Calculated properties

| compound | space group | method | calculated VBM–CBM gap [eV] | experiment |
|---|---|---|---|---|
| ZnNiF₄ | Cmmm | HSE06 | 5.76 | - |
| cubic Hf₃N₄ | I-43d | GW (G₀W₀@r2SCAN) | 1.92 | band gap = 1.8 eV (cubic (c-Hf3N4)) |
| CrPO₄·H₂O | C2/c | r2SCAN+U | 2.46 | - |
| Pb₂CdO₂F₂ | C2/m | HSE06 | 3.31 | - |
| PuRhH4 | Cmcm | HSE06 | 0.00 | - |
| Ba2Cu6P5 | I4/mmm | r2SCAN | 0.00 | - |
| β-Li₂TiO₃ | C2/c | GW (G₀W₀@r2SCAN) | 5.34 | - |
| Hf₂Rh₃In | P4/mmm | r2SCAN | 0.00 | - |